O vacancy with added F near the interface of monoclinic HfO2(001) on amorphous SiO2, 0.2 Å from interface 1 in m-HfO2; HISS (remark: one site in one model; shallow levels aren't counted; the defect moves or rebonds away from this site; includes a wider rearrangement of the stack; its depth differs with its charge); stable charge state with the Fermi level at the VBM of monoclinic HfO2 1 e; q_stable (EF at CBM of m-HfO2) -1 e